Simulation summary

According to HSE06, Lu1 O4 Sb1 (#88) (constrained to the LaSbO4 lattice) has a calculated band gap of 3.63 eV.